DFT results

Q: What does r²SCAN, quasi-harmonic to first order give for W2CoB2 [Immm]?
A: The mean linear thermal expansion coefficient at room temperature from r2SCAN is 5.5 10⁻⁶/K, the average linear thermal expansion coefficient from 300 to 1000 K calculated with r2SCAN is 6.5 10⁻⁶/K, the mode-averaged Grüneisen parameter at room temperature calculated with the r²SCAN functional is 1.81 and the thermal pressure coefficient αK_T at room temperature calculated with r²SCAN is 5.82 MPa/K.

Q: What does r²SCAN, quasi-harmonic to first order give for CsCl-type TiFe?
A: The mean linear thermal expansion coefficient at room temperature from r2SCAN is 6.6 10⁻⁶/K, the average linear thermal expansion coefficient from 300 to 1000 K calculated with r2SCAN is 7.1 10⁻⁶/K, the mode-averaged Grüneisen parameter at room temperature calculated with the r²SCAN functional is 1.38 and the thermal pressure coefficient αK_T at room temperature calculated with r²SCAN is 3.99 MPa/K.

Q: What does r²SCAN, quasi-harmonic to first order give for K2NiF4-type Ba2SnO4?
A: The mean linear thermal expansion coefficient at room temperature from r2SCAN is 10.5 10⁻⁶/K, the average linear thermal expansion coefficient from 300 to 1000 K calculated with r2SCAN is 11.5 10⁻⁶/K, the mode-averaged Grüneisen parameter at room temperature calculated with the r²SCAN functional is 1.57, the thermal pressure coefficient αK_T at room temperature calculated with r²SCAN is 3.36 MPa/K, the r2SCAN lattice thermal expansion coefficient (1/a)(da/dT) at room temperature is 10.4 10⁻⁶/K and the r2SCAN b-axis CTE at room temperature is 10.4 10⁻⁶/K.